Simulation summary

We ran r2SCAN on BaRh2P2 (I4/mmm) and found that its flat-surface absorptance averaged over the solar spectrum is 53 %, its plasmonic quality factor −ε1/ε2 at 633 nm is 0.00, its reflectance at 633 nm is 39 % and its luminous transmittance T_lum at a film thickness of 10 nm is 42 %.